Computed values

Task: estimate the DFT-HSE06 result for potassium in an interstitial position complexed with silicon-site boron in α-quartz silica in P3₂21, trigonal (charge +1, spin 1/2, about C1 symmetry, nucleus: K with 7 O at 2.44 to 2.93 Å, part of the defect, 2.44 Å from the atom with the most spin) (remark: the isotropic part lacks core polarization).
Answer: isotropic ³⁹K hyperfine coupling a -1.59 MHz and axial ³⁹K hyperfine coupling b (A∥ = a + 2b) 0.10 MHz